{"formula": "PtTaNbTe6", "sg": "Cm", "xc": "rev-vdW-DF2", "remark": "doubtful: it includes the strain energy of another functional's geometry", "E_f [eV per atom]": -0.28}